DFT results

## CrSCl (P3m1), at 6 GPa
DFT-LDA results
net magnetic moment μ: 1.00 μB/atom

## SbAs$_{5}$S$_{3}$Se$_{6}$ (Cm), +3% uniaxial strain along [100], other dimensions held
HSE06+D3(BJ) results
calculated E$_{g}$: 0.94 eV

## Ga$_{5}$Al$_{2}$As$_{5}$Sb$_{2}$ (R3m), +1.5% uniaxial strain along [0001]
HSE06 hybrid DFT results
calculated lowest direct bandgap: 0.321 eV

## C$_{4}$H$_{10}$Br$_{2}$CuN$_{10}$ (P$\bar{1}$), at 2 GPa
HSEsol results
net magnetic moment μ: 0.04 μB/atom

## MnNi$_{10}$ (C2/m), +2.4% uniaxial strain along [010]
MEAM (force field) results
cell volume per atom: 11.1 Å³ per atom

## NiCu$_{5}$ (Cmmm), at 5 GPa
EAM (force field) results
VRH shear modulus G: 75.73 GPa
Young's modulus (Voigt–Reuss–Hill average): 193.5 GPa
ν$_{H}$: 0.278
longitudinal sound velocity v$_{l}$ (polycrystalline): 5.160 km s⁻¹
v$_{t}$ (polycrystal): 2.863 km s⁻¹
Θ$_{D}$ (elastic): 423.4 K

## Zr$_{6}$FeNi (I4/mmm)
MACE-MPA-0 (machine-learned potential) results
cell volume per atom: 19.6 Å³ per atom

## MnCO₃ (manganese carbonate) (P2/c, #13), UUD spin structure
GGA-PBEsol results
calculated E$_{g}$: 1.74 eV

## Hg2RhAl3 (R-3m), at 10 GPa
GGA-PBEsol results
cell volume per atom: 15.9 Å³ per atom

## CaH$_{2}$ (Fm$\bar{3}$m)
OFR2 results
photon energy at which the absorption coefficient reaches 10 μm⁻¹: 3.589 eV
reflectivity R(λ = 589 nm): 12.47 %
refractive index at a wavelength of 589 nm: 2.092
imaginary refractive index (589 nm): 0.000
refractive index at a wavelength of 193 nm: 1.675
imaginary refractive index (193 nm): 0.700

## Ti$_{2}$N$_{2}$O (Cmc2$_{1}$)
MS0 results
ΔH$_{f}$: -1.95 eV/atom

## CdPbAs$_{2}$ (I$\bar{4}$2d)
GGA-PBEsol results
cell volume per atom: 29.5 Å³ per atom